{"compound": "Sr2MnSbO6", "space_group": "I4/m", "method": "r2SCAN+U and HSE06", "static dielectric constant": 17.0}